| compound | case | functional | remark | result |
|---|---|---|---|---|
| clean Al(111) | reaction RuO4 → RuO3* + O* (dissociative adsorption), A = 1.10 nm² per surface cell | r²SCAN+rVV10 | other bonds change too | ZPE(product) − ZPE(separated reactants) 0.03 eV |
| (01-12) GaF₃ at the fivefold site | reaction Ga(OCH3)* + 2 F* → Ga vacancy + GaF2(OCH3)(g) at a top Ga atom (originally bonded to 5 F), surface area of 2.01 nm² per cell | ωB97M-V//r²SCAN+rVV10 | not checked against measurements | energy change on desorption of the etch product 5.03 eV |
| the reaction HCN* → CN* + H* on Al/Rh-terminated RhAl(110) | - | RPBE//rev-vdW-DF2 | - | transition-state energy relative to the adsorbed reactant 0.63 eV; E_TS relative to the gas-phase reactant 0.08 eV |
| splitting of chemisorbed PF₂ into adsorbed PF and a fluorine adatom on Si-terminated MoSi₂(112) with the tetragonal structure | - | r²SCAN+rVV10//rev-vdW-DF2 | not checked against measurements | energy of reaction with all species adsorbed separately -1.60 eV |